Simulation summary

[DFT (r2SCAN)] orthorhombic PtSi2 [No. 58]: PDOS(EF) of platinum 5d orbitals per eV per atom of Pt = 0.29, PDOS(EF) of silicon 3p orbitals per eV per atom of Si = 0.29